Computed values

Compound & Space group & Method & Electron occupation of the 2p subshell per fluorine atom & Occupied F 2p band center relative to the valence band maximum [eV] \\
\hline
Fr$_{2}$KInF$_{6}$ & Fm$\bar{3}$m & DFT-r2SCAN & 5.7 & -0.62 \\